compound & symmetry & system & theory & volume [Å³ per atom] \\
\hline
Li4In2Al2Se3S5 & P1 & +0.5% biaxial strain in the (100) plane & PBEsol & 22.3 \\